Computed values

According to r²SCAN, a P substitutional on O in rutile SnO₂ [P4₂/mnm, tetragonal] has a P–O nearest-neighbour bond length for charge +7 of 1.54 Å and a P off-site displacement, q = +7 of 1.80 Å.